Computed values

[hybrid DFT (HSE06)] Cr2Cu2SbS6 (C2/m), spins up-up-down: calculated energy gap = 0.00 eV